DFT results

1. Al3Mg (#65), Zn_Al (next to 8 Al and 4 Mg), substituted fraction x = 1/24: GGA-PBEsol substitution energy 0.05 eV
2. Cd2ZnTe3 (Cm), In substituting for Zn, 1 in 5: r²SCAN+rVV10 theoretical widest gap near the Fermi level 0.996 eV, theoretical gap between filled and empty levels 0.000 eV
3. ordered Sn0.25Ge1.75C (#8), P_Ge (site 1 of 7), substituted fraction x = 1/21: GGA-PBEsol substitution energy 0.83 eV
4. Al2SeS (P-3m1), sheet, 2 layers: r²SCAN ionization potential 6.04 eV
5. fluorite-type NiSi2(110) surface, film thickness 5.8 Å: r²SCAN work function 5.06 eV [experiment: NiSi2 (Fm-3m): work function = 5.03 eV]
6. Al5GaAs6 (#156), neutral Ga_As (site 1 of 6), 48-atom cell, μi = μi(pure element): MACE-MPA-0 (machine-learned potential) defect formation energy 1.97 eV
7. Li3Co2VO6 (C2/m), neutral O vacancy (next to 1 Co, 3 Li and 2 V), 24-atom cell: GGA-PBEsol net spin moment of the cell 3.999 μB, largest spin moment on one atom 1.526 μB
8. Si3C2Ge (I-4m2), (100) surface, 8.1 Å film: GGA-PBEsol work function 4.56 eV
9. ReWO6 (#123), substitutional vanadium on the W site, substituted fraction x = 1/4: GGA-PBEsol lattice constant a 5.336 Å, lattice constant c 3.764 Å, mean distance from the doped site to its 6 nearest neighbours 1.881 Å, change in volume per atom -1.349 %
10. ordered Sn0.25Si0.25Ge0.5 (#156): GGA-PBEsol lattice constant a 4.128 Å, lattice constant c 20.23 Å
11. VNb3C2(11-20) surface (#156), film thickness 6.2 Å: HSE (remark: doubtful: the step to a band edge, which was taken from another method's bands, may not hold here) theoretical smallest direct gap 0.351 eV
12. ordered In0.5Al0.5N(100) surface (#31), film thickness 9.9 Å: WC ionization potential 5.58 eV
13. AlAg(11-20) surface (#166), film thickness 7.4 Å: GGA-PBE surface energy 0.78 J/m²
14. ordered Si0.5Ge0.25Sn0.25 (#160): GGA-PBEsol volume 24.2 Å³ per atom
15. Sc2InGaO6 (R3): HSE theoretical band gap 5.48 eV
16. Nb2Zr (#187): r²SCAN lattice constant a 4.937 Å, lattice constant c 2.784 Å, density 7.827 g/cm³, mean distance to the nearest neighbour 2.784 Å, mean distance from Nb to its 11 nearest neighbours 3.058 Å